Crystal & Space group & Functional & Remark & Result \\
\hline
Ba$_2$ZnV$_2$O$_8$ & P2$_1$/c & DFT (r2SCAN) & - & elastic constant (C46) -0.6 GPa \\
Zr$_2$Zn$_2$In & P4/mbm & DFT (r2SCAN) & - & quadrupole coupling size (Zn) 6.46 MHz; highest NQR line (Zn) 1.77 MHz; field gradient Vzz (In) 5.66 ×10²¹ V/m²; field gradient's asymmetry (In) 0.00; quadrupole coupling size (In) 106 MHz; highest NQR line (In) 17.6 MHz \\
Pr$_5$Sn$_3$ & P6$_3$/mcm & DFT (r2SCAN) & 4f levels left out & calculated band gap with spin-orbit coupling 0.00 eV \\
Nb8Ru & I4/mmm & DFT (r2SCAN) & - & mean Bader basin volume (Nb) 17.1 Å³; mean Bader basin volume (Ru) 20.1 Å³ \\